Computed values

SevenNet-l3i5+D3(BJ) (machine-learned potential) run on Cs2AgAuCl4F2 in Fmmm, orthorhombic finished: volume = 27.0 Å³/atom
r²SCAN run on BaSr2FeO5, (010) film, about 12 Å thick (on the ordered crystal's own axes) (remark: doubtful) finished: work function = 3.76 eV
PET-MAD-S 1.6 (machine-learned potential) run on Rb2TaF2Br4(110) surface in C2/m, monoclinic, 11.9 Å film finished: E_surf = 0.08 J m-2
r2SCAN+rVV10 run on SrCuBi in P4/nmm, tetragonal, substitutional Ba impurity at the Sr site (Ba(Sr)), 25% Ba finished: density of states within about 0.4 eV of the Fermi energy = 0.099 states/eV per atom
SOGGA run on Cd2SnS2Se in P3m1, (11-20) surface, 5.9 Å film finished: calculated band gap E_g = 0.00 eV
GGA-PBEsol run on Hf6VSb2 in P31m, trigonal, neutral Hf vacancy (Vac(Hf)) (14-fold site), 27-atom cell, from the pure elements finished: formation enthalpy = 1.15 eV
GGA-PBEsol run on SrPd6Si4 in P-6m2, Ag substituting for Pd (12-fold site), 1 in 18 finished: substitution energy = 1.42 eV
r²SCAN run on Y8As4PSe3 in R-3m, rhombohedral, neutral Se-on-As antisite (Se(As)) (site 2 of 2), 32-atom cell finished: mean radial displacement of the defect's first coordination shell (positive outward) = 0.045 angstrom, largest displacement of a host atom = 0.050 angstrom
HSE run on NbNi4(001) surface in Imma, orthorhombic, 12.2 Å film finished: calculated band gap E_g = 0.00 eV
r²SCAN run on SrRuO3 in I4/mcm, Zr substituting for Sr, 1 in 8 finished: a = 5.485 angstrom, c-axis lattice parameter = 7.967 angstrom, average distance from the impurity site to the 12 nearest atoms = 2.582 angstrom, volume change per atom = -1.210 %
rMS-RPBEl run on Ir6Te15Se in R-3, rhombohedral, close pair finished: density of states within about 0.4 eV of the Fermi energy = 0.270 states/eV per atom
vdW-DF-C09 run on Sc9HfAl2 in P4/mmm finished: density of states within about 0.4 eV of the Fermi energy = 1.325 states/eV per atom
optB88-vdW run on InGa5P2As4 in Pmm2, orthorhombic, substitutional Hg impurity at the Ga site (Hg(Ga)) (site 1 of 5), 1 in 10 (remark: doubtful: it includes the strain energy of another functional's geometry) finished: substitution energy = 1.79 eV
HSE run on ZnTe in P6422, Cd substituting for Zn, 1 in 12 finished: calculated widest gap in the density of states around E_F = 1.220 eV, calculated highest occupied to lowest unoccupied eigenvalue gap = 1.220 eV [experimental value: undoped ZnTe (F-43m): band gap 2.26 eV (298 K)]
vdW-DF3-opt2 run on Ta2CN in P-6m2, O substituting for N (site 2 of 2), 25% O finished: density of states within about 0.4 eV of the Fermi energy = 0.398 states/eV per atom
r²SCAN run on Ag2CuSn in P4/mmm, tetragonal, substitutional Mn impurity at the Cu site (Mn(Cu)), 1 in 8 finished: substitution energy = -0.30 eV
r2SCAN+SOC run on Hf4AuZnC2(11-20) surface in P-6m2, hexagonal, 8.1 Å film finished: work function = 3.41 eV
HSE run on Li2MgRuO4 in P2/m, monoclinic, neutral Li self-interstitial (Li(i)), 32-atom cell, from the pure elements (remark: doubtful: it includes the strain energy of another functional's geometry) finished: formation enthalpy = -0.56 eV
r2SCAN+SOC run on HfTi2Ga2(100) surface in P4/mbm, tetragonal, 10.8 Å film finished: E_surf = 2.21 J m-2
r2SCAN+D3(BJ) run on Mg3ZnO4(100) surface in Imm2, orthorhombic, 5.2 Å film finished: VBM depth below vacuum = 5.28 eV
WC run on Pd5PtAl2 in I4/mmm, tetragonal (remark: doubtful: it includes the strain energy of another functional's geometry) finished: formation energy referenced to the Pm-3m phases of Pt3Al and Pd3Al = -3.566 meV/atom
AM05 run on BaLaAl2O6 in Fm-3m, cubic, neutral La vacancy (V(La)), 40-atom cell, from the pure elements (remark: doubtful: it includes the strain energy of another functional's geometry) finished: formation enthalpy = 12.12 eV
v2-sregTM run on Nb2Ti3C5 in C2/m, (110) surface, 8.7 Å film finished: density of states within about 0.2 eV of the Fermi energy = 0.329 states/eV per atom
PET-OMAD-S (machine-learned potential) run on HfZrAl in P63/mmc finished: Θ_D (elastic) = 315.6 K
HSE run on MgZn3Se3Te in P3m1, trigonal, substitutional I impurity at the Te site (I(Te)), 1 in 4 finished: calculated widest gap in the density of states around E_F = 1.785 eV, calculated highest occupied to lowest unoccupied eigenvalue gap = 0.000 eV
optB88-vdW run on Ca5PdAg4(101) surface in P4/mmm, tetragonal, 10.6 Å film (remark: doubtful: it includes the strain energy of another functional's geometry) finished: E_surf = 0.89 J m-2
TM run on AuSn(100) surface in Pnma, orthorhombic, 4.3 Å film (remark: doubtful: it includes the strain energy of another functional's geometry) finished: E_surf = 0.80 J m-2
r2SCAN+rVV10 run on YScIr in Pnma, orthorhombic (remark: doubtful: it includes the strain energy of another functional's geometry) finished: formation energy per atom = -0.84 eV per atom
HSE run on V8Mo4Cr(110) surface in C2/m, monoclinic, 7.6 Å film finished: work function = 3.86 eV
r²SCAN run on BaRh2Sb in R-3m finished: a = 4.521 angstrom, c-axis lattice parameter = 16.77 angstrom, crystallographic density D_x = 7.803 g/cc, average distance from each atom to its closest neighbor = 2.797 angstrom, min. internuclear distance = 2.649 angstrom
DFT-LDA run on PbTiO3 in C2/c, monoclinic, substitutional Sn impurity at the Pb site (Sn(Pb)) (site 2 of 2), 1 in 8 (remark: doubtful: it includes the strain energy of another functional's geometry) finished: substitution energy = -0.13 eV
GGA-PBEsol run on LaAlGe, thin (110)-oriented layer, about 8 Å thick, with Zn for the outermost Al finished: density of states within about 0.2 eV of the Fermi energy = 0.588 states/eV per atom